First-principles data

MgO₂Zn in No. 38, under -0.5% of biaxial strain in the (10-10) plane by DFT-PBEsol → calculated largest spacing between adjacent energy levels near the Fermi level 1.155 eV, calculated HOMO-LUMO gap 1.155 eV [expt.: Mg0.5Zn0.5O (alloy): band gap = 4.5 eV (film, metastable solid solution)]